Computed values

r2SCAN meta-GGA gives LaAu4ZnAl2 (R-3m, #166) a G of 35.2 GPa, a modulus of elasticity of 95.1 GPa, a transverse contraction ratio of 0.35, a crystal density of 11.3 g/cm^3, a bulk modulus (K) of 105 GPa and a universal anisotropy index A^U of 0.99.
r2SCAN meta-GGA gives Ni3CuAl4 (P4/mmm, #123) a G of 79.4 GPa, a modulus of elasticity of 205 GPa, a transverse contraction ratio of 0.29, a crystal density of 6.01 g/cm^3, a bulk modulus (K) of 166 GPa and a universal anisotropy index A^U of 2.0.
r2SCAN meta-GGA predicts that PtCuAl4 (P4/mmm, #123) has a G of 52.8 GPa, a modulus of elasticity of 138 GPa, a transverse contraction ratio of 0.31, a crystal density of 6.15 g/cm^3, a bulk modulus (K) of 121 GPa and a universal anisotropy index A^U of 0.11.
r²SCAN+U gives SrVF5 (P21/c, #14) a G of 30.7 GPa, a modulus of elasticity of 79.5 GPa, a transverse contraction ratio of 0.29, a crystal density of 4.14 g/cm^3, a bulk modulus (K) of 64.3 GPa and a universal anisotropy index A^U of 0.51.